| compound | case | method | remark | result |
|---|---|---|---|---|
| layered hexagonal AlN with Si donors on 6.25% of the cation sublattice and compensating metal-site vacancies on 2.08% of it, flat layers imposed | 0% biaxial strain relative to the wurtzite phase's (0001) plane, one Al44Si3N48 SQS cell | HSE06 on r2SCAN+rVV10 geometries | this method missed its lab check | computed band gap (counting any defect levels) 4.6 eV |
| loss of one Cl atom from adsorbed HfH(NH2)Cl2 to the Hf/N-terminated HfN(100) surface, leaving HfH(NH2)Cl* and Cl* | - | rev-vdW-DF2 | - | Hf-Cl distance in the transition state (breaking bond) 3.78 Å; magnitude of the transition state's imaginary frequency (rigid slab) 44 cm-1; net Bader charge on the adsorbate in the transition state -1.07 e; zero-point correction to the forward barrier -0.02 eV |
| Ni(CH3CH(CH2)CH3)Cl adsorbed on Al-terminated Ni2Al3(10-11) | - | r2SCAN+rVV10//rev-vdW-DF2 | the same calculation in rev-vdW-DF2 missed its lab check | formation energy (against Ni(s), CH4(g), HCl(g) and H2(g)) -0.20 eV |
| amorphous SiO2 film on a monolayer of MoS2 | Si atom (bonded to 4 O at 1.55 to 1.66 Å; 1.6 Å from the defect's centre; 2.4 Å into the amorphous SiO2 from the interface) at an O dangling bond (backed by one Si) (charge -1; 1.5 Å into the amorphous SiO2 from the interface) in a stack | PBEsol ΔSCF on HSE06+D3(BJ) geometries | atoms' shifts narrowly missed their lab check; one small model of the interface; the frozen core made Si's shifts 12% too large in test molecules | core-level Si 2p binding-energy shift (relative to the mean line inside the amorphous SiO2 without the defect) -2.11 eV; initial-state part of the Si 2p shift (relative to the mean line inside the amorphous SiO2 without the defect) -1.86 eV; final-state (screening) part of the Si 2p shift (relative to the mean line inside the amorphous SiO2 without the defect) -0.25 eV |